orthorhombic In4GaSb4P (space group #44) by PBEsol → density 5.551 g/cm³, mean distance to the nearest neighbour 2.665 Å, lattice constant a 4.451 Å, lattice constant b 22.45 Å, lattice constant c 6.270 Å, mean distance from P to its 4 nearest neighbours 2.547 Å
TiBiFeRuO6 (space group R3) by PBEsol → density 7.417 g/cm³, mean distance to the nearest neighbour 2.007 Å, lattice constant a 5.311 Å, lattice constant c 14.01 Å, mean distance from Ru to its 6 nearest neighbours 2.071 Å, mean distance from Fe to its 6 nearest neighbours 2.066 Å
monoclinic ZrAsPS6 (space group #6) by PBE → density 2.639 g/cm³, mean distance to the nearest neighbour 2.155 Å, lattice constant a 7.144 Å, lattice constant b 9.595 Å, lattice constant c 7.149 Å, β of the conventional cell 90.09 °
monoclinic Na3Cl2Br (space group #12) by PBEsol → density 2.603 g/cm³, mean distance to the nearest neighbour 2.810 Å, mean distance from Na to its 6 nearest neighbours 2.860 Å
Mg2CdPbF8 (space group I4/mmm) by PBEsol → density 5.746 g/cm³, mean distance to the nearest neighbour 2.249 Å, lattice constant a 5.254 Å, lattice constant c 10.89 Å, mean distance from Cd to its 8 nearest neighbours 2.343 Å, mean distance from Pb to its 8 nearest neighbours 2.444 Å
orthorhombic NbSnS2Se2 (space group #25) by PBE+D3(BJ) → density 5.471 g/cm³, mean distance to the nearest neighbour 2.540 Å, lattice constant a 3.519 Å, lattice constant b 10.94 Å, lattice constant c 6.841 Å, mean distance from Sn to its 6 nearest neighbours 2.876 Å
monoclinic LaYNb2O8 (space group #3) by PBEsol → density 5.877 g/cm³, mean distance to the nearest neighbour 1.980 Å, lattice constant a 5.179 Å, lattice constant b 5.532 Å, lattice constant c 5.375 Å, β of the conventional cell 96.36 °
hexagonal MgMn6SnGe5 (space group #187) by r2SCAN → density 7.111 g/cm³, mean distance to the nearest neighbour 2.576 Å, lattice constant a 5.182 Å, lattice constant c 8.391 Å, mean distance from Sn to its 6 nearest neighbours 2.643 Å, mean distance from Ge to its 6 nearest neighbours 2.608 Å
Bi4Sb4S6Te5Se (space group Pm) by r²SCAN+D3(BJ) → density 6.438 g/cm³, mean distance to the nearest neighbour 2.886 Å, lattice constant a 7.141 Å, lattice constant b 4.123 Å, lattice constant c 19.70 Å, β of the conventional cell 97.00 °
tetragonal Ca2SnPBr3 (space group #123) by r2SCAN → density 3.765 g/cm³, mean distance to the nearest neighbour 2.939 Å, lattice constant a 5.941 Å, lattice constant c 5.867 Å, mean distance from Ca to its 6 nearest neighbours 2.958 Å
L10 PdPt by PBEsol → density 16.99 g/cm³, mean distance to the nearest neighbour 2.752 Å, mean distance from Pt to its 12 nearest neighbours 2.752 Å, mean distance from Pd to its 12 nearest neighbours 2.752 Å
cubic Zn3CdS4 (space group #215) by PBE → density 4.205 g/cm³, mean distance to the nearest neighbour 2.393 Å, lattice constant a 5.566 Å, mean distance from Zn to its 4 nearest neighbours 2.373 Å, mean distance from Cd to its 4 nearest neighbours 2.530 Å
SnHf3O8 (space group P2) by r2SCAN → density 8.971 g/cm³, mean distance to the nearest neighbour 2.030 Å, lattice constant a 4.862 Å, lattice constant b 5.719 Å, lattice constant c 5.208 Å, β of the conventional cell 90.42 °
monoclinic Ga4TeSe2S (space group #8) by r²SCAN+D3(BJ) → density 4.902 g/cm³, mean distance to the nearest neighbour 2.437 Å, lattice constant a 16.32 Å, lattice constant b 3.803 Å, lattice constant c 6.551 Å, β of the conventional cell 96.43 °
tetragonal YInGa4Sc2N8 (space group #119) by PBEsol → density 5.333 g/cm³, mean distance to the nearest neighbour 2.016 Å, lattice constant a 6.678 Å, lattice constant c 9.561 Å, mean distance from In to its 4 nearest neighbours 2.154 Å, mean distance from Y to its 4 nearest neighbours 2.186 Å
cubic Hf4C3N (space group #221) by PBE → density 12.82 g/cm³, mean distance to the nearest neighbour 2.313 Å, lattice constant a 4.626 Å, mean distance from N to its 6 nearest neighbours 2.313 Å, mean distance from C to its 6 nearest neighbours 2.313 Å